First-principles data

| Compound | Symmetry | Case | Method | Remark | Result |
|---|---|---|---|---|---|
| InGaZnO4 | P2/m | Li on Zn's site next to N on O's site, Ga and Zn ordered in rows, charge +1, spin 1/2, on the O site with 2 Ga and 2 Zn at a mean 2.03 Å, about C1 symmetry, nucleus: Zn with 4 O at 1.95 to 2.21 Å, 2.34 Å from the atom with the most spin | DD-PBE0 on HSE06 geometries | this charge is never the stable one | ⁶⁷Zn quadrupolar coupling constant C_Q 29.8 MHz; Voronoi spin population of the atom 0.037 electrons |
| ZnO | - | defect pair of a Zn vacancy and F replacing O, charge 0, spin 1/2, about C1 symmetry, nucleus: Zn with 4 O at 1.93 to 2.01 Å, 2.01 Å from the atom with the most spin | HSE06 | - | ⁶⁷Zn quadrupolar coupling constant C_Q 16.5 MHz; η_Q 0.10; Voronoi spin population of the atom 0.008 electrons; s-projected spin magnetization within the atom's PAW sphere -0.005 electrons; N_p↑ − N_p↓ in the atom's PAW sphere -0.006 electrons; d contribution to the site's PAW-sphere spin magnetisation 0.019 electrons |